Compound, Symmetry, Case, Theory, Remark, Energy of formation [eV]
tetragonal Al9WTi2, #123, "neutral W on the Al site (site 3 of 4), 24 atoms per supercell, pure elements as reference", PET-MAD-S 1.6 (machine-learned potential), -, 0.38
monoclinic Si5C4Ge, #8, "neutral Ge on the Si site (next to 3 C), 30 atoms per supercell, pure elements as reference", PBEsol, doubtful: it relaxed to a cell whose proportions differ from the given one's by over 8%, 1.02
orthorhombic HgMg3S2Se2, #25, "neutral Se on the Hg site, 32 atoms per supercell, pure elements as reference", SevenNet-l3i5+D3(BJ) (machine-learned potential), -, 1.42
triclinic Ga7InAs8, #1, "neutral missing Ga atom (site 7 of 7), 32 atoms per supercell, pure elements as reference", MACE-MPA-0 (machine-learned potential), -, 2.33
rhombohedral AlInMgO4, #160, "neutral Mg on the Al site, 28 atoms per supercell, pure elements as reference", PBEsol, -, 3.07
cubic Ga4SbAs3, #215, "neutral missing As atom, 32 atoms per supercell, pure elements as reference", MACE-MPA-0 (machine-learned potential), -, 2.22
low quartz (SiO2), -, "neutral Li interstitial, 27-atom simulation cell, Si-rich chemical potentials", PBEsol, doubtful: it includes the strain energy of another functional's geometry, 1.16
monoclinic Al7Ni, #12, "neutral C interstitial, 32 atoms per supercell, pure elements as reference", MACE-MPA-0 (machine-learned potential), -, 0.94
rhombohedral Al2O3, #160, "neutral missing O atom (site 2 of 3), 35-atom simulation cell, O-rich chemical potentials", r²SCAN+D3(BJ), doubtful: it includes the strain energy of another functional's geometry, 7.38
cubic SnZr3, #225, "neutral Sn on the Zr site (next to 8 Zr), 32-atom simulation cell, Zr-rich chemical potentials", r²SCAN+SOC, doubtful: it includes the strain energy of another functional's geometry, -1.15
SiSn, Imm2, "neutral Si-on-Sn antisite (site 2 of 3), 30-atom cell, Si-rich", r2SCAN, -, 0.30
alpha-Ta2C, -, "neutral missing C atom, 27-atom simulation cell, Ta-rich chemical potentials", MACE-MPA-0 (machine-learned potential), -, 0.70
cubic Cu2ClBr, #198, "neutral Br on the Cl site, 32 atoms per supercell, pure elements as reference", MACE-MPA-0 (machine-learned potential), -, 0.22
brucite-type H2CdO2, -, "neutral missing H atom, 30 atoms per supercell, pure elements as reference", PBE+D3(BJ), -, 2.86
SnGeSiN4, Pm, "neutral Sn vacancy (site 1 of 2), 28-atom cell, from the pure elements", LDA, doubtful: it includes the strain energy of another functional's geometry, 7.28
rhombohedral ZnSnSe2, #160, "neutral Sn on the Se site (next to 3 Sn), 28 atoms per supercell, pure elements as reference", PET-MAD-S 1.6+D3(BJ) (machine-learned potential), -, 1.91
monoclinic Sn2Si3Ge5, #8, "neutral Ge on the Si site (site 1 of 2), 30 atoms per supercell, pure elements as reference", PBEsol, -, -0.08
orthorhombic Zr3HfO8, #38, "neutral missing O atom (site 6 of 6), 24 atoms per supercell, pure elements as reference", PBE, doubtful: it includes the strain energy of another functional's geometry, 6.08
BiSbSeTe2, -, "neutral Te vacancy (site 4 of 4) in a sheet, 20-atom cell, from the pure elements", PBEsol, -, 1.08
Hg2Zn3S5, Cm, "neutral Hg-on-Zn antisite (site 2 of 3), 30-atom cell, from the pure elements", PBEsol, -, 1.21
tetragonal V2Zr2GeSi, #99, "neutral missing Ge atom, 24 atoms per supercell, pure elements as reference", PBEsol, -, 4.34
fluorite-type LuH2, Fm-3m, "neutral H vacancy, 24-atom cell, Lu-rich", LDA, doubtful: it includes the strain energy of another functional's geometry, 0.35
rhombohedral AlInNSb, #160, "neutral missing In atom, 28 atoms per supercell, pure elements as reference", r2SCAN, -, 1.24
trigonal Ta2HfC3, #164, "neutral Ta on the Hf site, 48 atoms per supercell, pure elements as reference", PBEsol, -, 0.86